| Formula | Symmetry | Theory | Remark | Volume [Å³/atom] |
|---|---|---|---|---|
| Hf₅N₂Zr₂ | C2/m, #12 | PET-OMat-S (machine-learned potential) | - | 18.3 |
| FeGa₂Mn₂Ni₂Ru | P4̄m2, #115 | PBEsol | - | 11.9 |
| Ag₄Cs₃F₁₂K | P422, #89 | LDA | doubtful | 15.9 |
| Co2Se2BrCl | P-1 | r²SCAN+rVV10 | - | 19.8 |
| BiGdO₄ | P2₁/c, #14 | PBEsol | - | 13.6 |
| PH₄Br (phosphonium bromide) | P4/nmm, #129 | rVV10 | - | 13.0 |
| AlIn2Ga3As2Sb4 | C222 | HSE12s | - | 23.0 |
| PdV₅ | C2/m, #12 | PBEsol | - | 13.2 |